First-principles data

With DFT-HSE06, we obtain for substitutional Al on the Si site paired with substitutional B on the C site in 3C-SiC (3C polytype, charge -1, spin 1/2, about C3v symmetry, nucleus: C with 4 Si at 1.87 to 1.91 Å, 2.98 Å from the atom with the most spin, mean of 3 alike) an A(¹³C) principal value (smallest in magnitude) of 13.5 MHz, an A(¹³C) principal value (second largest in magnitude) of 13.7 MHz, a principal ¹³C hyperfine coupling constant of largest magnitude of 27.7 MHz and a core spin-polarisation contribution to the ¹³C Fermi contact term of -4.84 MHz.
With DFT-HSE06, we obtain for a substitutional Mg impurity paired with a substitutional Sn impurity in cubic diamond (C) (charge +1, spin 1/2, about Cs symmetry, nucleus: C with 4 C at 1.53 to 1.54 Å, 2.37 Å from the atom with the most spin, mean of 2 alike) an A(¹³C) principal value (smallest in magnitude) of 6.20 MHz, an A(¹³C) principal value (second largest in magnitude) of 6.32 MHz, a principal ¹³C hyperfine coupling constant of largest magnitude of 13.2 MHz and a core spin-polarisation contribution to the ¹³C Fermi contact term of -2.33 MHz.
With DFT-HSE06, we obtain for substitutional C on the O site paired with substitutional Lu on the Hf site in monoclinic HfO$_2$ (charge +2, spin 1/2, on the O site with 3 Hf at a mean 2.08 Å, about C1 symmetry, nucleus: C with 2 O at 1.37 to 1.41 Å, 2 Hf at 2.30 to 2.50 Å and 1 Lu at 2.65 Å, part of the defect and with the most spin) an A(¹³C) principal value (smallest in magnitude) of 21.3 MHz, an A(¹³C) principal value (second largest in magnitude) of 24.3 MHz, a principal ¹³C hyperfine coupling constant of largest magnitude of 201 MHz and a core spin-polarisation contribution to the ¹³C Fermi contact term of -65.7 MHz.
With DFT-HSE06, we obtain for substitutional C on the N site paired with substitutional Mg on the B site in h-BN (P6$_3$/mmc, no. 194) (at the measured lattice, charge +1, spin 1/2, about Cs symmetry, nucleus: C with 2 B at 1.49 Å and 1 Mg at 2.10 Å, part of the defect, 2.69 Å from the atom with the most spin) an A(¹³C) principal value (smallest in magnitude) of 34.9 MHz, an A(¹³C) principal value (second largest in magnitude) of -43.5 MHz, a principal ¹³C hyperfine coupling constant of largest magnitude of 89.5 MHz and a core spin-polarisation contribution to the ¹³C Fermi contact term of 6.85 MHz.
Calculations on substitutional C on the O site paired with substitutional Ga on the Zr site in monoclinic ZrO$_2$ (charge +2, spin 1/2, on the O site with 3 Zr at a mean 2.09 Å, about C1 symmetry, nucleus: C with 2 O at 1.34 Å, 1 Ga at 1.90 Å and 1 Zr at 2.68 Å, part of the defect and with the most spin) with DFT-HSE06 yield an A(¹³C) principal value (smallest in magnitude) of 4.84 MHz, an A(¹³C) principal value (second largest in magnitude) of 6.99 MHz, a principal ¹³C hyperfine coupling constant of largest magnitude of 143 MHz and a core spin-polarisation contribution to the ¹³C Fermi contact term of -50.7 MHz.